First-principles data

Task: estimate the HISS result for the (100) facet of Cu2Si2Yb [#139] (5.9 Å thick layer).
Answer: work function 4.22 eV

Q: What does hybrid DFT (HSE06) give for the (11-20) facet of C3W2Zr2 [#166] (4.7 Å thick layer)?
A: The work function is 3.46 eV.

Q: What does DFT-PBEsol give for the (010) facet of As2Ba6Pt [#12] (6.9 Å thick layer)?
A: The work function is 2.29 eV.

Task: estimate the hybrid DFT (HSE06) result for the (100) facet of LaNiRhSn2 [#129] (8.8 Å thick layer).
Answer: work function 4.11 eV

Q: What does hybrid DFT (HSE06) give for a (10-10)-oriented film of Pt2Sc3 (about 12 Å thick, with nickel in place of the outermost platinum)?
A: The work function is 3.64 eV.

Q: What does DFT-PBEsol give for a (11-20)-oriented film of CaIrLa2 (thickness: approx. 8 Å, indexing: ordered cell, substitution: Ba for outermost Ca)?
A: The work function is 2.70 eV.

Task: estimate the DFT-PBEsol result for the (100) surface of BaMg2AuSi [I4mm] (6.8 Å film).
Answer: work function 3.51 eV

Q: What does DFT-PBEsol give for the (110) facet of half-Heusler AsIrTi (8.3 Å thick layer)?
A: The work function is 4.26 eV.

Q: What does DFT (r2SCAN) give for the (100) surface of MnCoZn2 [I4/mmm] (3.6 Å film)?
A: The work function is 3.94 eV.

Task: estimate the DFT-PBEsol result for the (010) surface of Sc3CoCu2 [Cmmm] (6.7 Å film).
Answer: work function 3.61 eV

Task: estimate the r²SCAN+D3(BJ)-ATM result for the (110) facet of BiSc3Te2 [#139] (5.8 Å thick layer).
Answer: work function 3.75 eV

Q: What does r²SCAN+SOC give for the (11-20) surface of Sc2ZrN2 [R-3m] (6.4 Å film)?
A: The work function is 3.02 eV.

Task: estimate the DFT (r2SCAN) result for a (100)-oriented film of BaCaZn (thickness: approx. 14 Å, indexing: ordered cell, substitution: Cd for outermost Ca).
Answer: work function 2.65 eV

Task: estimate the DFT (r2SCAN) result for the (010) facet of InNi4Sb [#63] (8.7 Å thick layer).
Answer: work function 4.14 eV

Q: What does DFT-PBEsol give for a (100) film of ScGeO (about 7 Å thick (on the ordered crystal's own axes), with La for the outermost Sc)?
A: The work function is 2.49 eV.

Task: estimate the r²SCAN+rVV10 result for the neutral Se vacancy (next to 2 Cr and 1 Mn) in a sheet of CrMnSe4 (supercell of 36 atoms).
Answer: work function 5.77 eV

Task: estimate the hybrid DFT (HSE06) result for the (110) surface of NiBiTe [Pmn21] (12.7 Å film).
Answer: work function 4.56 eV

Q: What does mBEEF give for the (110) facet of Au8Mg2Pd [#12] (11.6 Å thick layer)?
A: The work function is 4.58 eV.

Q: What does DFT-PBEsol give for the (100) facet of Co3Mn4Ni [#139] (8.0 Å thick layer)?
A: The work function is 4.81 eV.

Task: estimate the DFT-PBEsol result for the (110) surface of Ti2TaRh3 [P4/mmm] (6.2 Å film).
Answer: work function 4.33 eV

Task: estimate the DFT (LDA) result for a (010)-oriented film of Ir5Mn (about 11 Å thick, with platinum in place of the outermost iridium).
Answer: work function 5.65 eV

Task: estimate the DFT (r2SCAN) result for the (11-20) surface of Hf2TaC2N [P3m1] (8.0 Å film).
Answer: work function 3.28 eV

Q: What does DFT (r2SCAN) give for the (001) surface of MgIn8 [I4/mmm] (4.9 Å film) (remark: doubtful)?
A: The work function is 4.26 eV.

Task: estimate the hybrid DFT (HSE06) result for the (100) facet of Hf2Si2W [#127] (16.5 Å thick layer).
Answer: work function 4.13 eV

Q: What does DFT (LDA) give for the (100) surface of ZrAuAl2 [Cmcm] (10.2 Å film)?
A: The work function is 4.56 eV.

Task: estimate the hybrid DFT (HSE06) result for the (101) surface of Pt4PdZn5 [P4/mmm] (11.2 Å film).
Answer: work function 4.13 eV

Task: estimate the DFT (r2SCAN) result for the (100) facet of Cu2YZn [#62] (6.8 Å thick layer).
Answer: work function 4.23 eV

Task: estimate the HISS result for a (001)-oriented film of Al2NiSc (about 13 Å thick, with tin in place of the outermost aluminum).
Answer: work function 4.77 eV

Q: What does optPBE-vdW give for a (110)-oriented film of CoSe4Ti2 (around 10 Å in thickness)?
A: The work function is 4.96 eV.

Task: estimate the DFT-PBEsol result for the (11-20) facet of Pt2RhZn [#166] (9.6 Å thick layer).
Answer: work function 4.86 eV

Task: estimate the r²SCAN+SOC result for the (11-20) facet of CHf2Sn [#160] (9.9 Å thick layer).
Answer: work function 3.62 eV

Task: estimate the HISS result for a (110)-oriented film of GaNiSc2 (thickness: approx. 9 Å, indexing: ordered cell, substitution: Co for outermost Ni).
Answer: work function 3.72 eV